First-principles data

## TiN(111), with a full layer of O in the places of the next N, and H on one O in three, surface Ti atom (bonded to 3 O, and to 2 F of the adsorbate; 1.0 Å above the adsorbate-free surface's top heavy atom) beside reacted SF6 (split into F4S (with no bond to the surface) and 2 × F (on Ti)), coverage 1.08 per nm²
r2SCAN on r2SCAN+rVV10 geometries results
remark: an idealized termination; other products may be lower
ground-state Bader charge of Ti: 2.31 e
Bader atomic charge q(Ti) in the core-hole final state, hole charge counted: 1.96 e